Simulation summary

indium gallium oxide (amorphous, 1 In per 1 Ga), Ga atom (neighbours O at 1.87, 1.88, 1.88, 1.93 and 2.11 Å; nearest metal Ga at 3.12 Å; 5.09 Å from the defect) at an O vacancy holding one H (charge 0; as H on metal; the missing O was bonded to 3 In and 1 Ga; nearest metals In at 1.6 Å, Ga at 2.2 Å, In at 2.3 Å, In at 3.3 Å and Ga at 3.6 Å) | r2SCAN meta-GGA (remark: not checked against measurements; a learned potential made the glass; this method's Ga and In couplings were 30 to 70% too small in two measured radicals; the isotropic part lacks core polarization; this form is never the stable one in HSE06) | isotropic ⁶⁹Ga hyperfine coupling: 26.6 MHz | principal ⁶⁹Ga hyperfine value (smallest in size): 24.6 MHz | principal ⁶⁹Ga hyperfine value (middle in size): 25.0 MHz | principal ⁶⁹Ga hyperfine value (largest in size): 30.2 MHz
(010)-oriented β-Ga2O3 with a hydroxylated surface, 5.8 terminal and 5.8 bridge-bonded OH per nm², reaction (O)2GaEt* + H2O → (O)2Ga(OH)* + C2H6 (co-reactant's ligand exchange; following O-H* + GaEt3 → O-GaEt2* + C2H6 and then O-H* + O-GaEt2* → (O)2GaEt* + C2H6; the grafted Ga is bonded to two O and two OH of the surface), 1.37 nm² supercell | rev-vdW-DF2//r²SCAN+rVV10 (remark: r2SCAN+rVV10 missed its lab check on barriers; a higher saddle may lie on the way; the barrier may be largely the molecule's release from another site) | activation barrier (from the adsorbed state): 1.39 eV | transition-state energy (relative to the separated reactants): 0.39 eV | reverse barrier (from the adsorbed products): 1.09 eV
hydroxylated α-Al2O3(0001) slab bearing 15.3 bridging OH per square nanometer of surface, band of the Al-O stretch of OH bonded to two Al and Hf (mixed with the skeletal bend at Al bonded to six O; the higher in wavenumber of 2 such; one mode per cell) at the reacting site after the step O-H* + O-HfCl3* → (O)2HfCl2* + HCl (earlier: HfCl4 binds at O-H and loses Cl as HCl), 1.4 nm² surface cell | DFT (PBEsol) (remark: not checked against measurements; the product may have lower forms; less sure, as it couples to atoms that were held) | infrared intensity (per cell, field normal to the surface): 8.3 km/mol
interstitial H in amorphous In-Zn oxide (In:Zn = 1:3), mean over samples, Fermi level at the conduction band minimum, against ½H2 | r2SCAN meta-GGA (remark: a learned potential made the glass; the activation energy is too high, to judge by measurements) | lowest formation energy plus long-range migration barrier (charge +1): -0.16 eV
the aqueous equilibrium [SiO2F2]²⁻ + HF + H2O ⇌ [SiF3(OH)3]²⁻ | r²SCAN-D4/SMD//B3LYP-D4 with 12 explicit outer waters (remark: not checked against measurements, and ωB97M-V/SMD's mean absolute error on binding constants is 1.8 log units) | log10 of the equilibrium constant at 25 °C: 1.7
gas-phase reaction Si(NiPr2)(OMe)3 → Si(NHiPr)(OMe)3 + propene | ωB97M(2)//PBE0-D3(BJ) (remark: not checked against measurements) | activation enthalpy at 298 K (one step): 292.0 kJ/mol
amorphous HfO2 film surface with an areal OH density of 6.7/nm², reaction O-H* + Hf(MeCp)2Me(OMe) → O-Hf(MeCp)2(OMe)* + CH4 (Hf(MeCp)2Me(OMe) = methoxo(methyl)bis(methylcyclopentadienyl)hafnium) at a full inhibitor layer of (dimethylamino)trimethylsilane (bound by SiMe3(NMe2) + H* → SiC3H9* + C2H7N; 2.5 per nm²), less one molecule per cell,, lateral cell area 1.19 nm², under 10 Pa of gas | transition-state theory on optB88-vdW//r²SCAN+rVV10 (remark: not checked against measurements; a spectator ligand has slipped on or left its metal; one patch of a glass that a learned potential made; the separated products may be too high; with estimated vibrations) | log10 of the rate constant of desorption of the gaseous product in s⁻¹ (250 °C): 12.9
the aqueous conversion of [In(C2H5O7P2)(OH)(H2O)3]⁻ (octahedral, singlet, ligand bound by 2 phosphoryl O, protonated at alcohol O and phosphoryl O) to [In(C2H5O7P2)(OH)(H2O)2]⁻ (octahedral, singlet, ligand bound by 3 phosphoryl O, protonated at alcohol O and phosphoryl O), balanced by liquid water; ligand, in any protonation state: 1-hydroxyethane-1,1-diphosphonate | ωB97M-V/SMD//B3LYP-D4 with no outer waters (remark: not checked against measurements) | standard Gibbs energy change at 25 °C: 17.8 kJ/mol
[TiOF2(OH)2]²⁻ dianion in the aqueous phase, distorted square-pyramidal environment, total spin 0 | B3LYP-D4/C-PCM with no outer waters | O-H bond length of the most positive H: 0.968 Å | zero-point energy: 81.8 kJ/mol | coordination number of Ti: 5
amorphous Si3N4 film surface with NH2 and NH site densities of 4.3 and 4.3 nm⁻², respectively, Mo(CO)6 adsorbed on a full inhibitor layer of 1,2,4-triazole (bound by triazole + NH2* → C2H2N3* + NH3; 3.4 per nm²), lateral cell area 1.16 nm², under 10 Pa of gas | transition-state theory on ωB97M-V//r²SCAN+rVV10 (remark: not checked against measurements; one patch of a glass that a learned potential made; the slab has a lower form; with estimated vibrations) | log10 of the equilibrium fractional coverage by the intact molecule, ignoring reactions (250 °C): -6.1
clean NiSi(010) slab (Miller indices referred to the Pnma cell with b shortest), surface Ni atom (bonded to 4 Si, and to 2 C of the adsorbate; 0.2 Å above the adsorbate-free surface's top heavy atom) beside intact adsorbed hexafluoroacetylacetone (enol), at a coverage of 0.89/nm² | PBEsol ΔSCF on r²SCAN+rVV10 geometries (remark: its lab check passed, but had no case like this; the thin slab distorts; the surface is metastable, as it has a lower form; its calibration, in a metal, may not carry over) | core-level Ni 2p3/2 binding energy (from the Fermi level, calibrated to one measured line): 853.44 eV
HfZrO4 (HZO) [Pc], Mn substitutional on Hf (Mn_Hf), spin magnetic moments of 4 and 5 μB in charge states -1 and -2, respectively | DD-r²SCAN (remark: the host also self-traps holes; such barriers missed their lab check, and real ones can be far lower) | Marcus capture barrier (hole capture at charge -2): 0.37 eV